## Rh2Zn4GeSi [No. 187]
DFT (r2SCAN) results
formation energy: -0.38 eV per atom

## La3Ag8Al3 [C2/m]
DFT (r2SCAN) results
formation energy: -0.31 eV per atom

## SrPtSb [I41md]
r²SCAN+rVV10 results
formation energy: -1.06 eV per atom

## MnRu5Ga6 [No. 71]
DFT (r2SCAN) results
formation energy: -0.38 eV per atom

## Ba3Pu2MoO9 [P2/m]
DFT (r2SCAN) results
formation energy: -3.06 eV per atom

## Fe6CoPd5 [Immm]
DFT (r2SCAN) results
formation energy: -0.09 eV per atom

## BaMnN2 [No. 64]
DFT (r2SCAN) results
formation energy: -0.82 eV per atom

## Mg5Ag3 [No. 140]
DFT (r2SCAN) results
formation energy: -0.15 eV per atom

## MgCu2Zn6 [No. 71]
DFT (r2SCAN) results
formation energy: -0.03 eV per atom

## LaMg2Au2Ge2 [No. 166]
DFT (r2SCAN) results
formation energy: -0.64 eV per atom

## Sc5PSe4 [No. 87]
DFT (r2SCAN) results
formation energy: -1.84 eV per atom

## Li5CuF8 [No. 166]
DFT (r2SCAN) results
formation energy: -2.76 eV per atom

## K3Ac2NpSe6 [No. 12]
r²SCAN+rVV10 results
formation energy: -1.99 eV per atom

## La5Co2Zn [No. 140]
DFT (r2SCAN) results
formation energy: -0.05 eV per atom

## YScRu2 [Fm-3m]
DFT (r2SCAN) results
formation energy: -0.40 eV per atom

## BaPd2Sn2 [No. 12]
DFT (r2SCAN) results
formation energy: -0.74 eV per atom

## C5H4BrClCuN [P21/c]
r²SCAN+rVV10 results
formation energy: -0.09 eV per atom

## Tl2Hg3Br8 [No. 12]
r²SCAN+rVV10 results
formation energy: -0.64 eV per atom

## NiFe3Sn2(PO4)6 [No. 146]
r²SCAN+U results
formation energy: -2.13 eV per atom

## Ba3AsN [Pnma]
r²SCAN+rVV10 results
formation energy: -1.04 eV per atom

## Fe19GaN5 [P4/m]
DFT (r2SCAN) results
formation energy: -0.06 eV per atom

## BaYPuO6 [No. 163]
r²SCAN+U results
formation energy: -3.02 eV per atom

## Bi2MgSe4 [No. 227]
r²SCAN+rVV10 results
formation energy: -0.68 eV per atom

## Na2MgIn [No. 216]
DFT (r2SCAN) results
formation energy: -0.12 eV per atom